- fluorinated monoclinic ZrO2(-111), with 18.0 F per nm², etch step HF(g) → F (on 1 Zr) + H (on 1 O), with the surface's Zr-F and Zr-F formed, and O-Zr and Zr-F parted (HF splitting its H-F bond, starting over Zr and O), A_cell = 1.33 nm²: HSE06-D3(BJ)//r2SCAN+rVV10 (remark: not checked against measurements; a higher saddle may lie on the way; the saddle covers only a later part of the step; the saddle covers only part of the step; the surface is metastable, as it has a lower form) reverse barrier 0.26 eV
- unsaturated bond on a Si atom bonded to three O atoms, close to the interface of SiO2 on Si0.75Ge0.25(001) strained to match Si, 3.6 Å into the amorphous SiO2 from interface 2, total charge 0, reaction: Si• + NH3 → Si-NH2 + H: HISS (remark: one path at one site in one model; the bonds that change differ from those named; more than one step, with one saddle converged; the products have a lower arrangement; not checked against measurements) reverse barrier 0.37 eV